Calculated properties

Crystal & Symmetry & Case & Method & Remark & Result \\
\hline
hexagonal tantalum nitride & No. 187 & brittle cleavage along a (10-10) sheet of Cu solutes occupying Ta lattice sites, WC-type structure, 2.95 Cu per nm² or 1 per 4 primitive cells of the plane, neutral cell, cut between atomic planes 1.70 Å apart, with N outermost on one side and Ta on the other & DFT-r2SCAN & r2SCAN probably overstates the clean faces' magnetism & rigid decohesion energy at an opening of 0.25 Å 0.540 J/m²; rigid decohesion energy at an opening of 0.45 Å 1.368 J/m²; rigid decohesion energy at an opening of 0.65 Å 2.233 J/m²; rigid decohesion energy at an opening of 0.9 Å 3.186 J/m²; rigid decohesion energy at an opening of 1.4 Å 4.292 J/m²; rigid decohesion energy at an opening of 2.2 Å 4.711 J/m² \\
tetragonal titanium dioxide & No. 141 & brittle cleavage parallel to the (001) crystallographic plane, anatase structure, cut between atomic planes 1.58 Å apart, with O outermost on both sides & DFT-r2SCAN & - & rigid decohesion energy at an opening of 0.15 Å 0.163 J/m²; rigid decohesion energy at an opening of 0.3 Å 0.500 J/m²; rigid decohesion energy at an opening of 0.36 Å 0.651 J/m²; rigid decohesion energy at an opening of 0.45 Å 0.875 J/m²; rigid decohesion energy at an opening of 0.6 Å 1.222 J/m²; rigid decohesion energy at an opening of 0.8 Å 1.610 J/m² \\
cubic iridium & No. 225 & brittle cleavage along a (111) sheet of Ru solutes occupying Ir lattice sites, 3.91 Ru per nm² or 1 per 4 primitive cells of the plane, neutral cell, cut between atomic planes 2.22 Å apart & DFT-r2SCAN & may be of another magnetic state & rigid decohesion energy at an opening of 0.25 Å 0.583 J/m²; rigid decohesion energy at an opening of 0.45 Å 1.421 J/m²; rigid decohesion energy at an opening of 0.65 Å 2.264 J/m²; rigid decohesion energy at an opening of 0.9 Å 3.156 J/m²; rigid decohesion energy at an opening of 1.4 Å 4.309 J/m²; rigid decohesion energy at an opening of 2.2 Å 5.033 J/m² \\
orthorhombic iridium monosilicide & No. 62 & brittle cleavage parallel to the (010) crystallographic plane, MnP-type structure, axes b < a < c, cut between atomic planes 1.63 Å apart, with Ir and Si outermost on both sides & DFT-r2SCAN & r2SCAN probably overstates the clean faces' magnetism & rigid decohesion energy at an opening of 1.05 Å 2.458 J/m²; rigid decohesion energy at an opening of 1.4 Å 3.266 J/m²; rigid decohesion energy at an opening of 1.9 Å 4.003 J/m²; rigid decohesion energy at an opening of 2.6 Å 4.491 J/m²; rigid decohesion energy at an opening of 3.6 Å 4.633 J/m²; ideal work of separation (rigid, fully separated) 4.674 J/m² \\
cubic aluminum antimonide & No. 216 & brittle cleavage parallel to the (100) crystallographic plane, cut between atomic planes 1.54 Å apart, with Al outermost on one side and Sb on the other & DFT-r2SCAN & - & rigid decohesion energy at an opening of 0.15 Å 0.051 J/m²; rigid decohesion energy at an opening of 0.3 Å 0.190 J/m²; rigid decohesion energy at an opening of 0.45 Å 0.401 J/m²; rigid decohesion energy at an opening of 0.6 Å 0.664 J/m²; rigid decohesion energy at an opening of 0.8 Å 1.064 J/m²; rigid decohesion energy at an opening of 1.05 Å 1.568 J/m² \\
cubic titanium nitride & No. 225 & brittle cleavage along a (100) sheet of Fe solutes occupying Ti lattice sites, 2.79 Fe per nm² or 1 per 4 primitive cells of the plane, neutral cell, cut between atomic planes 2.12 Å apart, with Ti and N outermost on both sides & DFT-r2SCAN & - & rigid decohesion energy at an opening of 0.25 Å 0.459 J/m²; rigid decohesion energy at an opening of 0.38 Å 0.853 J/m²; rigid decohesion energy at an opening of 0.45 Å 1.071 J/m²; rigid decohesion energy at an opening of 0.65 Å 1.649 J/m²; rigid decohesion energy at an opening of 0.9 Å 2.227 J/m²; rigid decohesion energy at an opening of 1.4 Å 2.893 J/m² \\
BaF2 & Fm-3m & cleavage on the (100) plane, fluorite-type structure, a cut that shares one atomic plane's atoms between the two sides, with F outermost on both sides & DFT-r2SCAN & this cut was chosen for its relaxed work, and a flat one may break fewer bonds & rigid decohesion energy at an opening of 0.15 Å 0.041 J/m²; rigid decohesion energy at an opening of 0.3 Å 0.147 J/m²; rigid decohesion energy at an opening of 0.45 Å 0.298 J/m²; rigid decohesion energy at an opening of 0.6 Å 0.473 J/m²; rigid decohesion energy at an opening of 0.71 Å 0.607 J/m²; rigid decohesion energy at an opening of 0.8 Å 0.718 J/m² \\
tetragonal titanium aluminide & No. 123 & brittle cleavage parallel to the (110) crystallographic plane, L10 structure, cut between atomic planes 1.41 Å apart, with Al outermost on one side and Ti on the other & DFT-r2SCAN & r2SCAN probably overstates the clean faces' magnetism & rigid decohesion energy at an opening of 0.15 Å 0.088 J/m²; rigid decohesion energy at an opening of 0.3 Å 0.304 J/m²; rigid decohesion energy at an opening of 0.45 Å 0.546 J/m²; rigid decohesion energy at an opening of 0.6 Å 0.876 J/m²; rigid decohesion energy at an opening of 0.75 Å 1.221 J/m²; rigid decohesion energy at an opening of 0.8 Å 1.340 J/m² \\
hexagonal ruthenium & No. 194 & brittle cleavage along a (0001) sheet of Au solutes occupying Ru lattice sites, 3.95 Au per nm² or 1 per 4 primitive cells of the plane, neutral cell, cut between atomic planes 2.13 Å apart & DFT-r2SCAN & - & rigid decohesion energy at an opening of 0.25 Å 0.427 J/m²; rigid decohesion energy at an opening of 0.45 Å 1.058 J/m²; rigid decohesion energy at an opening of 0.51 Å 1.260 J/m²; rigid decohesion energy at an opening of 0.65 Å 1.727 J/m²; rigid decohesion energy at an opening of 0.9 Å 2.500 J/m²; rigid decohesion energy at an opening of 1.4 Å 3.641 J/m² \\
cubic rhodium metal & No. 225 & brittle cleavage along a (111) sheet of Pt solutes occupying Rh lattice sites, 4.0 Pt per nm² or 1 per 4 primitive cells of the plane, neutral cell, cut between atomic planes 2.19 Å apart & DFT-r2SCAN & r2SCAN probably overstates the clean faces' magnetism & rigid decohesion energy at an opening of 0.25 Å 0.442 J/m²; rigid decohesion energy at an opening of 0.45 Å 1.079 J/m²; rigid decohesion energy at an opening of 0.65 Å 1.727 J/m²; rigid decohesion energy at an opening of 0.9 Å 2.432 J/m²; rigid decohesion energy at an opening of 1.4 Å 3.396 J/m²; rigid decohesion energy at an opening of 2.2 Å 4.059 J/m² \\
Cu3Pt & Pm-3m & cleavage on the (100) plane, L12 structure, cut between atomic planes 1.84 Å apart, with Cu and Pt outermost on one side and Cu on the other & DFT-r2SCAN & - & rigid decohesion energy at an opening of 0.15 Å 0.094 J/m²; rigid decohesion energy at an opening of 0.3 Å 0.364 J/m²; rigid decohesion energy at an opening of 0.45 Å 0.718 J/m²; rigid decohesion energy at an opening of 0.6 Å 1.104 J/m²; rigid decohesion energy at an opening of 0.8 Å 1.610 J/m²; rigid decohesion energy at an opening of 1.05 Å 2.170 J/m² \\
tetragonal tungsten disilicide & No. 139 & brittle cleavage parallel to the (111) crystallographic plane, C11b structure, cut between atomic planes 0.37 Å apart, with Si outermost on both sides & DFT-r2SCAN & - & rigid decohesion energy at an opening of 0.15 Å 0.179 J/m²; rigid decohesion energy at an opening of 0.3 Å 0.610 J/m²; rigid decohesion energy at an opening of 0.45 Å 1.173 J/m²; rigid decohesion energy at an opening of 0.6 Å 1.786 J/m²; rigid decohesion energy at an opening of 0.8 Å 2.593 J/m²; rigid decohesion energy at an opening of 1.05 Å 3.491 J/m² \\
cubic copper & No. 225 & brittle cleavage along a (100) sheet of Cr solutes occupying Cu lattice sites, 3.92 Cr per nm² or 1 per 4 primitive cells of the plane, neutral cell, cut between atomic planes 1.79 Å apart & DFT-r2SCAN & - & rigid decohesion energy at an opening of 2.2 Å 3.148 J/m²; ideal work of separation (rigid, fully separated) 3.498 J/m² \\
hexagonal molybdenum monocarbide & No. 187 & brittle cleavage parallel to the (10-10) crystallographic plane, WC-type structure, cut between atomic planes 1.68 Å apart, with C outermost on one side and Mo on the other & DFT-r2SCAN & - & rigid decohesion energy at an opening of 1.05 Å 4.941 J/m²; rigid decohesion energy at an opening of 1.4 Å 6.165 J/m²; rigid decohesion energy at an opening of 1.9 Å 7.134 J/m²; rigid decohesion energy at an opening of 2.6 Å 7.570 J/m²; rigid decohesion energy at an opening of 3.6 Å 7.697 J/m²; ideal work of separation (rigid, fully separated) 7.743 J/m² \\